4H-Ge (P63/mmc), started as P63/mmc by r²SCAN → calculated minimum direct band gap 0.241 eV